DFT (PBEsol) gives HfV2TiSi4 (Pmm2) (under 10 GPa pressure) a DOS near E_F (about ±0.2 eV) of 0.616 states/eV per atom. WC gives HfTi4N5 (I4/m) (biaxial ε_∥ = -4.5%, (100) plane) a DOS near E_F (about ±0.2 eV) of 0.397 states/eV per atom.